DFT results

[r2SCAN+rVV10 on r2SCAN geometries] Si [Fd-3m], cleavage through a sheet of As on Si sites in the (111) plane, 3.9 As per nm² or 1 per 2 primitive cells of the plane, neutral cell, cut between atomic planes 2.36 Å apart (remark: not checked against measurements; may depend on the slab's thickness; less certain, as the guest may lift the face's reconstruction): relaxed ΔW_sep per As atom (bulk-to-surface E_seg, negative if embrittling) = -1.80 eV, relative change in relaxed work of separation with respect to the pure crystal = -34.0 %, ideal work of separation to form two relaxed surfaces = 2.18 J/m^2